DFT results

Crystal & Symmetry & Case & Functional & Remark & Result \\
\hline
Sr$_3$ScRhO$_6$ & R$\bar{3}$c & iridium substituting for rhodium, 1 in 4 & r2SCAN meta-GGA & - & lattice constant a 9.680 Å; lattice constant c 11.06 Å; mean distance from the doped site to its 6 nearest neighbours 2.074 Å; change in volume per atom 0.211 % \\
(110) SrCaAg surface & C2/m & 12.1 Å film & HISS & - & work function 2.5 eV \\
In$_7$As$_6$Sb & P1 & - & r2SCAN meta-GGA & - & lattice constant a 4.363 Å; lattice constant b 9.761 Å; lattice constant c 10.70 Å \\
Ba4Au3Zn & Pmm2 & neutral Au-on-Zn antisite, 32-atom cell, from the pure elements & vdW-DF3-opt2 & doubtful: it includes the strain energy of another functional's geometry & defect formation energy -1.1 eV \\
Ba6PtS5 & C2/m & (010) surface, 13.4 Å film & PET-OMAD-S (machine-learned potential) & - & surface energy 0.7 J/m2 \\
Fe$_2$NiGa & F$\bar{4}$3m & - & GGA-PBEsol & - & density of states within about 0.4 eV of the Fermi level 0.685 states/eV per atom; spin polarisation near the Fermi level -25.18 %; largest spin moment on one atom 2.631 μB \\
Sn$_2$GeSe$_3$ & P3m1 & neutral selenium on the tin site (site 2 of 2), 24-atom cell & GGA-PBEsol & - & mean outward shift of the defect site's first shell of neighbours 0.050 Å; largest shift of a host atom 0.181 Å \\
Zn$_3$S$_2$Se & P6$_3$mc & tellurium substituting for sulfur (site 1 of 2), 1 in 16 & GGA-PBEsol & - & substitution energy 1.2 eV \\